bare α-Al2O3(0001), ordered monolayer of the carboxylic acid C12H22O2 (R-COOH → RCOO* + H*, R = undec-10-enyl, H* on a surface anion), 3.41 molecules per nm², 2 per cell by rev-vdW-DF2 (remark: this kind of calculation missed its lab check; such tilts were far too large) → mean tilt angle θ of the tails relative to the surface normal 53.5 degrees
bare rutile TiO2(110), ordered monolayer of the thiol C12H26S (R-SH → RS* + H*, R = dodecyl, H* on a surface anion), 3.49 molecules per nm², 2 per cell by rev-vdW-DF2 (remark: this kind of calculation missed its lab check; sensitive to the slab's thickness; such tilts were far too large; protons moved, so the layer isn't quite the equation's product) → mean tilt angle θ of the tails relative to the surface normal 54.5 degrees
adsorbate-free monoclinic HfO2(-111) surface, ordered monolayer of the phosphonic acid C11H23O3P (R-PO(OH)2 → RPO3H* + H*, R = undec-10-enyl, H* on a surface anion), 4.58 molecules per nm², 2 per cell by rev-vdW-DF2 (remark: this kind of calculation missed its lab check; such tilts were far too large; a proton has passed between the heads, so the equation gives their average form) → mean tilt angle θ of the tails relative to the surface normal 18 degrees
bare Cu(111) surface, ordered monolayer of the phosphonic acid C10H6F17O3P (R-PO(OH)2 → RPO3* + H2, R = 1H,1H,2H,2H-perfluorodecyl), 3.64 molecules per nm², 2 per cell by rev-vdW-DF2 (remark: this kind of calculation missed its lab check; such tilts were far too large) → mean tilt angle θ of the tails relative to the surface normal 29.5 degrees